Computed values

With HSE06, we obtain for substitutional phosphorus on the oxygen site (P_O) in monoclinic InGaZnO4 (indium gallium zinc oxide) (P2/m) (no cation disorder, O site with first shell of 3 In + 1 Zn at mean distance 2.12 Å, net spin moment 1 μB in charge state +6 and 0 μB in charge state +5) (remark: it has rearranged away from the named sites; one charge is never the lowest (negative U); an unsure charge correction; such values missed their lab check) a Franck–Condon shift dFC in charge state +6, from the geometry of charge state +5 of 0.98 eV, a SHR in charge state +6, from the geometry of charge state +5 of 41, an effective phonon energy ħΩ in charge state +6, along the +6/+5 configuration coordinate of 19 meV, a Franck–Condon shift dFC in charge state +5, from the geometry of charge state +6 of 1.00 eV, a SHR in charge state +5, from the geometry of charge state +6 of 42 and an effective phonon energy ħΩ in charge state +5, along the +6/+5 configuration coordinate of 19 meV.

With r2SCAN, we obtain for Se on O's site in monoclinic HfO2 (P21/c) (on the O site with 3 Hf neighbours at a mean 2.08 Å, net spin 0 μB at charge +6 and 1 μB at charge +5, in a metastable form at charge +5) (remark: it has rearranged away from the named sites; one charge is never the lowest (negative U); an unsure charge correction; such values missed their lab check) a Franck–Condon shift dFC in charge state +6, from the geometry of charge state +5 of 1.87 eV, a SHR in charge state +6, from the geometry of charge state +5 of 39, an effective phonon energy ħΩ in charge state +6, along the +6/+5 configuration coordinate of 45 meV, a Franck–Condon shift dFC in charge state +5, from the geometry of charge state +6 of 1.52 eV, a SHR in charge state +5, from the geometry of charge state +6 of 65 and an effective phonon energy ħΩ in charge state +5, along the +6/+5 configuration coordinate of 20 meV.

Calculations on a gallium-on-nitrogen antisite defect (Ga_N) in wurtzite gallium mononitride (P63mc) (net spin moment: 3 μB for charge +1, 2 μB for charge 0) with HISS (remark: such values missed their lab check) yield a Franck–Condon shift dFC in charge state +1, from the geometry of charge state 0 of 0.60 eV, a SHR in charge state +1, from the geometry of charge state 0 of 14, an effective phonon energy ħΩ in charge state +1, along the +1/0 configuration coordinate of 36 meV, a Franck–Condon shift dFC in charge state 0, from the geometry of charge state +1 of 0.64 eV, a SHR in charge state 0, from the geometry of charge state +1 of 14 and an effective phonon energy ħΩ in charge state 0, along the +1/0 configuration coordinate of 39 meV.

With HSE06, we obtain for substitutional antimony on the silicon site (Sb_Si) in beta-trisilicon tetranitride (net spin moment: 0 μB for charge +1, 1 μB for charge 0) (remark: one charge is never the lowest (negative U); such values missed their lab check) a Franck–Condon shift dFC in charge state +1, from the geometry of charge state 0 of 1.30 eV, a SHR in charge state +1, from the geometry of charge state 0 of 29, an effective phonon energy ħΩ in charge state +1, along the +1/0 configuration coordinate of 39 meV, a Franck–Condon shift dFC in charge state 0, from the geometry of charge state +1 of 1.19 eV, a SHR in charge state 0, from the geometry of charge state +1 of 27 and an effective phonon energy ħΩ in charge state 0, along the +1/0 configuration coordinate of 39 meV.

With DD-r2SCAN, we obtain for a vacancy of C in C (Fd-3m) (net spin 0 μB at charge +2 and 1 μB at charge +1) (remark: such values missed their lab check) a Franck–Condon shift dFC in charge state +2, from the geometry of charge state +1 of 0.13 eV, a SHR in charge state +2, from the geometry of charge state +1 of 1.2, an effective phonon energy ħΩ in charge state +2, along the +2/+1 configuration coordinate of 101 meV, a Franck–Condon shift dFC in charge state +1, from the geometry of charge state +2 of 0.12 eV, a SHR in charge state +1, from the geometry of charge state +2 of 1.2 and an effective phonon energy ħΩ in charge state +1, along the +2/+1 configuration coordinate of 102 meV.

Calculations on a gold–antimony defect pair (Au_Si–Sb_Si) in diamond cubic elemental silicon (net spin moment: 1 μB for charge +1, 2 μB for charge 0) with HISS (remark: the spin is unsure; such values missed their lab check) yield a Franck–Condon shift dFC in charge state +1, from the geometry of charge state 0 of 0.12 eV, a SHR in charge state +1, from the geometry of charge state 0 of 6.9, an effective phonon energy ħΩ in charge state +1, along the +1/0 configuration coordinate of 18 meV, a Franck–Condon shift dFC in charge state 0, from the geometry of charge state +1 of 0.14 eV, a SHR in charge state 0, from the geometry of charge state +1 of 7.9 and an effective phonon energy ħΩ in charge state 0, along the +1/0 configuration coordinate of 18 meV.

With HISS, we obtain for substitutional cobalt on the zirconium site (Co_Zr) in baddeleyite (zirconium(IV) oxide) (net spin moment: 4 μB for charge -1, 3 μB for charge -2) (remark: such values missed their lab check) a Franck–Condon shift dFC in charge state -1, from the geometry of charge state -2 of 1.08 eV, a SHR in charge state -1, from the geometry of charge state -2 of 22, an effective phonon energy ħΩ in charge state -1, along the -1/-2 configuration coordinate of 44 meV, a Franck–Condon shift dFC in charge state -2, from the geometry of charge state -1 of 1.13 eV, a SHR in charge state -2, from the geometry of charge state -1 of 24 and an effective phonon energy ħΩ in charge state -2, along the -1/-2 configuration coordinate of 40 meV.

Calculations on N on C's site next to interstitial H in 4H-SiC (P63mc) (on the quasi-cubic site of C, net spin 1 μB at charge +1 and 0 μB at charge 0) with r2SCAN (remark: one charge is never the lowest (negative U); such values missed their lab check) yield a Franck–Condon shift dFC in charge state +1, from the geometry of charge state 0 of 0.42 eV, a SHR in charge state +1, from the geometry of charge state 0 of 6.5, an effective phonon energy ħΩ in charge state +1, along the +1/0 configuration coordinate of 57 meV, a Franck–Condon shift dFC in charge state 0, from the geometry of charge state +1 of 0.74 eV, a SHR in charge state 0, from the geometry of charge state +1 of 9.8 and an effective phonon energy ħΩ in charge state 0, along the +1/0 configuration coordinate of 72 meV.